DFT results

Formula	Symmetry	Theory	Remark	Formation energy per atom [eV per atom]	measured
Bi2SSeTe	Pm	r2SCAN+D3(BJ)	-	-0.40	-
tetragonal Sc-Pd-Ag compound Sc4PdAg3	P4/mmm	r2SCAN+SOC	doubtful: it includes the strain energy of another functional's geometry	-0.45	-
Cu3AgZn2Si2Te8	C2	SevenNet-l3i5 (machine-learned potential)	-	-0.19	-
orthorhombic Rh-Cu compound RhCu5	Cmmm	vdW-DF-C09	doubtful: it includes the strain energy of another functional's geometry	0.04	-
rhombohedral lead tin oxide Pb3SnO6	R-3	DFT-PBEsol	-	-1.20	-
tetragonal Ta-Rh-Al compound TaRh4Al5	P4/mmm	MACE-MPA-0 (machine-learned potential)	-	-0.92	-
Ga3AlB4N8	P3m1	DFT-PBEsol	-	-0.67	-
tetragonal Cr-Al compound CrAl4	I4/m	SevenNet-l3i5 (machine-learned potential)	doubtful: it relaxed to a cell whose proportions differ from the given one's by over 8%	-0.17	CrAl4 (ε): formation enthalpy -85.9 kJ/mol, or -0.178 eV/atom
tetragonal lanthanum yttrium bismuth antimonide La4Y4Bi3Sb	I4mm	DFT-PBEsol	-	-0.78	-
Pt6Cu3NiAl6	I4mm	DFT-PBEsol	-	-0.48	-
monoclinic Ti5Se2S2	C2/m	TM	doubtful: it includes the strain energy of another functional's geometry	-1.27	-
Co2Cu2In2BiSb	Pm	DFT-r2SCAN	-	0.20	-